DFT results

Fe6CoAl(100) surface [P4/mmm, no. 123] by r2SCAN → surface energy 2.42 J/m²
Cs2AgNbS4(012) surface [Fddd, no. 70] by r2SCAN+rVV10 → surface energy 0.26 J/m²
ThCr2Si2-type LaCo2Si2(001) surface [I4/mmm, no. 139] by r2SCAN → surface energy 1.42 J/m²
RbAg3Te2(001) surface [C2/m, no. 12] by r2SCAN → surface energy 0.22 J/m²
Nd3Bi7(132) surface [Immm, no. 71] by r2SCAN+rVV10 (remark: perhaps lowered by a distortion) → surface energy 0.74 J/m²
Ba10GdY4Cu15O35(001) surface [Pmmm, no. 47] by r2SCAN → surface energy 0.77 J/m²
SrW2O6(001) surface [C2/m, no. 12] by r2SCAN → surface energy 0.93 J/m²
Ti3Pd2(111) surface [P4/mmm, no. 123] by r2SCAN → surface energy 1.92 J/m²
MnGa3 [P42/mnm], (212) surface by r2SCAN → surface energy 1.08 J/m²
V8Co(210) surface [I4/mmm, no. 139] by r2SCAN → surface energy 2.86 J/m²
stannite Cu2CdSiTe4(102) surface [I-42m, no. 121] by r2SCAN → surface energy 0.38 J/m²
NdRhIn2(112) surface [Cmcm, no. 63] by PBEsol → surface energy 1.09 J/m²
ordered BeTe0.5Se0.5(01-18) surface [R3m, no. 160] by r2SCAN → surface energy 0.44 J/m²
Ca4ZnO5(130) surface [I4, no. 79] by r2SCAN → surface energy 0.73 J/m²
HfTa2B6 [P6/mmm], (0001) surface by r2SCAN → surface energy 3.02 J/m²
Ag2HgTeBr2(010) surface [Cmc2_1, no. 36] by r2SCAN+rVV10 → surface energy 0.28 J/m²